Calculated properties

When the barium-fluorine pair (BaHf–FO) in monoclinic HfO2 (charge 0, spin 1/2, on the O site with 3 Hf at a mean 2.08 Å, about C1 symmetry, nucleus: F with 2 Hf at 2.06 to 2.19 Å and 1 Ba at 2.40 Å, part of the defect, 4.95 Å from the atom with the most spin) is calculated with DD-PBE0 on HSE06 geometries (remark: this charge is never the stable one), the ¹⁹F isotropic hfc constant is -0.02 MHz, the axial component b of the fluorine-19 hyperfine interaction (A∥ = a_iso + 2b) is 1.19 MHz and the atomic spin population (Voronoi partitioning) is 0.000 electrons.

We ran PBEsol on HSE06 geometries on the fluorine-titanium pair (FO–TiZr) in monoclinic ZrO2 [P21/c, no. 14] (charge 0, spin 1/2, on the O site with 3 Zr at a mean 2.09 Å, about C1 symmetry, nucleus: F with 1 Ti at 2.14 Å and 2 Zr at 2.18 to 2.28 Å, part of the defect, 2.14 Å from the atom with the most spin) (remark: in a test radical the isotropic part was over 25% off the all-electron value) and found that its ¹⁹F isotropic hfc constant is -11.7 MHz and its axial component b of the fluorine-19 hyperfine interaction (A∥ = a_iso + 2b) is 11.5 MHz.